transition-state theory on optB88-vdW//r2SCAN+rVV10 (no better than guessing on published processes) run on bare W(110) surface versus an amorphous Si3N4 surface with 4.3 NH2 per nm² and 4.3 NH per nm², initial uptake of HfCl4 after the inhibitor thiophene (100 Pa; a full layer wherever it stays), partial pressure of the precursor: 10 Pa (remark: r2SCAN+rVV10 missed its lab check on sticking probabilities; first steps on ideal surfaces, not a film's selectivity; one patch of a glass that a learned potential made; the limits are for a further step that takes 1 s or no time; the slab has a lower form; this approach missed its lab check on selectivity; uptake on Si3N4 may be too high; uptake on W(110) is rough) finished: lower limit of log10 of the uptake-rate ratio W(110)/Si3N4 at 150 °C = -13.2, lower limit of log10 of the uptake-rate ratio W(110)/Si3N4 at 250 °C = -14.1, lower limit of log10 of the uptake-rate ratio W(110)/Si3N4 at 350 °C = -14.7, upper limit of log10 of the uptake rate on W(110) over that on Si3N4 at 150 °C = -0.4, upper limit of log10 of the uptake rate on W(110) over that on Si3N4 at 250 °C = -1.1, upper limit of log10 of the uptake rate on W(110) over that on Si3N4 at 350 °C = -1.6